- bare W(110), reaction Ru(tmm)(CO)3 → C7H5O3Ru* + H* (by C-H scission; Ru(tmm)(CO)3 = tricarbonyl(trimethylenemethane)ruthenium) at a full inhibitor layer of trimethoxy(propyl)silane (bound by Si(nPr)(OMe)3 → SiC5H13O2* + CH2O* + ½ H2; 2.0 per nm²), 1.48 nm² cell, gas at 10 Pa: transition-state theory on rev-vdW-DF2//r2SCAN+rVV10 (remark: not checked against measurements; an unconfirmed saddle; the inhibitors move aside, over an unknown barrier; with estimated vibrations) Arrhenius activation energy for reaction from the adsorbed state (250 °C) 1.66 eV, log10 of the surface reaction rate constant relative to the adsorbed state, k in s⁻¹, T = 250 °C -5.7, decadic logarithm of the reverse reaction rate constant, k in s⁻¹, at 250 °C 3.5, log10 of the reactive uptake coefficient at 250 °C -18.8
- bare Cu(111), reaction [C6H5S]* + HfCl4 → Cl* + [C6H5S]HfCl3 at a full inhibitor layer of benzenethiol (bound by PhSH → C6H5S* + ½ H2; 5.4 per nm²), 1.48 nm² cell, gas at 10 Pa: transition-state theory on rev-vdW-DF2//r2SCAN+rVV10 (remark: not checked against measurements; a higher saddle may lie on the way; an inhibitor lifts off the surface, over an unknown barrier; from a constrained structure, not a true saddle; with estimated vibrations) Arrhenius activation energy for reaction from the adsorbed state (250 °C) 0.98 eV, log10 of the surface reaction rate constant relative to the adsorbed state, k in s⁻¹, T = 250 °C 3.4, decadic logarithm of the reverse reaction rate constant, k in s⁻¹, at 250 °C 9.9, log10 of the reactive uptake coefficient at 250 °C -11.1
- amorphous Al2O3 with 7.2 OH per 100 Å² of surface, reaction Mo(MeCp)(CO)2(NO) → Mo(MeCp)(CO)(NO)* + CO (Mo(MeCp)(CO)2(NO) = dicarbonyl(methylcyclopentadienyl)(nitrosyl)molybdenum), 1.11 nm² cell, gas at 10 Pa: transition-state theory on HSE06-D3(BJ)//r2SCAN+rVV10 (remark: r2SCAN+rVV10 missed its lab check on sticking probabilities; one patch of a glass that a learned potential made; the slab has a lower form) Arrhenius activation energy for reaction from the adsorbed state (250 °C) 1.30 eV, log10 of the surface reaction rate constant relative to the adsorbed state, k in s⁻¹, T = 250 °C -0.6, decadic logarithm of the reverse reaction rate constant, k in s⁻¹, at 250 °C 5.8, log10 of the reactive uptake coefficient at 250 °C -8.7
- amorphous Si3N4, surface groups: 4.3 NH2/nm² + 4.3 NH/nm², reaction Ru(PhEt)(Et-chd) → Ru(PhEt)* + Et-chd (Ru(PhEt)(Et-chd) = (1-ethyl-1,4-cyclohexadiene)(ethylbenzene)ruthenium) at a full inhibitor layer of butanal (bound by butanal → C4H8O*; 0.9 per nm²), 1.16 nm² cell, gas at 10 Pa: transition-state theory on r2SCAN+rVV10 (remark: not checked against measurements; from a constrained structure, not a true saddle; its edge-sharing tetrahedra may be unusually reactive; one patch of a glass that a learned potential made; the slab has a lower form; with estimated vibrations) Arrhenius activation energy for reaction from the adsorbed state (250 °C) 1.75 eV, log₁₀ of the Arrhenius prefactor for the surface reaction starting from the adsorbed state, in s⁻¹, at 250 °C 16.0, log10 of the surface reaction rate constant relative to the adsorbed state, k in s⁻¹, T = 250 °C -0.9, log10 of the reactive uptake coefficient at 250 °C -17.5
- SiOCH, modeled as methylated amorphous SiO2 with 2.8 Si-CH3 and 1.4 OH per nm², reaction OH* + MeSO3H → O3SMe* + H2O (MeSO3H = methanesulfonic acid), 1.45 nm² cell, gas at 10 Pa: transition-state theory on optB88-vdW//r2SCAN+rVV10 (remark: r2SCAN+rVV10 missed its lab check on sticking probabilities; a higher saddle may lie on the way; a lower path may exist; one patch of a glass that a learned potential made; the saddle covers only part of the step; the slab may have a lower form) Arrhenius activation energy for reaction from the adsorbed state (250 °C) 1.00 eV, log10 of the surface reaction rate constant relative to the adsorbed state, k in s⁻¹, T = 250 °C 2.6, decadic logarithm of the reverse reaction rate constant, k in s⁻¹, at 250 °C 4.2, log10 of the reactive uptake coefficient at 250 °C -5.5
- clean TiN(100), reaction [C4H9S]* + W(CO)6 → [C4H9S]W(CO)5* + CO at a full inhibitor layer of butanethiol (bound by BuSH → C4H9S* + ½ H2; 5.6 per nm²), less one molecule per cell,, 1.78 nm² cell, gas at 10 Pa: transition-state theory on rev-vdW-DF2//r2SCAN+rVV10 (remark: not checked against measurements; a higher saddle may lie on the way; a structure isn't fully relaxed; an unconfirmed saddle; the reference layer relaxed to a lower form; with estimated vibrations) Arrhenius activation energy for reaction from the adsorbed state (250 °C) 3.18 eV, log10 of the surface reaction rate constant relative to the adsorbed state, k in s⁻¹, T = 250 °C -19.8
- amorphous HfO2 with 6.7 OH per nm², carrying the product of O-H* + RuO4 → O-RuO3(OH)*, reaction RuO3(OH)* + H2 → (RuO3(OH)·H2)* (with its H-H bond parted), 1.19 nm² cell, gas at 10 Pa: transition-state theory on optB88-vdW//r2SCAN+rVV10 (remark: not checked against measurements; one patch of a glass that a learned potential made) Arrhenius activation energy for reaction from the adsorbed state (250 °C) 0.24 eV, log10 of the surface reaction rate constant relative to the adsorbed state, k in s⁻¹, T = 250 °C 8.5, decadic logarithm of the reverse reaction rate constant, k in s⁻¹, at 250 °C -14.6, log10 of the reactive uptake coefficient at 250 °C -3.6
- clean Ru(0001), reaction [C4H11O3P]* + Ru(dmbd)(CO)3 → [C4H11O3P]Ru(dmbd)(CO)2* + CO (Ru(dmbd)(CO)3 = tricarbonyl(2,3-dimethylbutadiene)ruthenium) at a full inhibitor layer of butylphosphonic acid (bound by BuPO3H2 → PC4H10O3* + ½ H2; 5.7 per nm²), less one molecule per cell,, 1.57 nm² cell, gas at 10 Pa: transition-state theory on r2SCAN+rVV10 (remark: not checked against measurements; a higher saddle may lie on the way; a spectator ligand has slipped on or left its metal; the reference layer relaxed to a lower form; with estimated vibrations) Arrhenius activation energy for reaction from the adsorbed state (250 °C) 2.76 eV, log₁₀ of the Arrhenius prefactor for the surface reaction starting from the adsorbed state, in s⁻¹, at 250 °C 11.7, log10 of the surface reaction rate constant relative to the adsorbed state, k in s⁻¹, T = 250 °C -14.8, decadic logarithm of the reverse reaction rate constant, k in s⁻¹, at 250 °C 10.8, log10 of the reactive uptake coefficient at 250 °C -30.1